- reaction N2H4* → 2 NH2* on Ru(0001) precovered with 1.3 hfac per nm², 1.59 nm² cell, hfac: hexafluoroacetylacetonate: RPBE//rev-vdW-DF2 (remark: the clean surface's cell may differ in width) transition-state destabilization relative to the clean surface, both energies referenced to the gas (positive = less stable) -0.29 eV
- the reaction Rh(EtCp)(chd)* → Rh(cyclo[CH2CHCHCHCHCH])(EtCp)* + H* on Rh(211) precovered with 7.9 NH per nm², 1.78 nm² cell, chd: 1,3-cyclohexadiene: rev-vdW-DF2 (remark: this method missed its lab check on clean surfaces' barriers; it binds differently on the clean surface) transition-state destabilization relative to the clean surface, both energies referenced to the gas (positive = less stable) 3.66 eV